DFT results

We ran r2SCAN+SOC on the (110) surface of AuCu₈ [I4/mmm, tetragonal] (film thickness 10.9 Å) (remark: doubtful) and found that its electronic density of states near the Fermi level (within about 0.2 eV) is 0.340 states/eV per atom.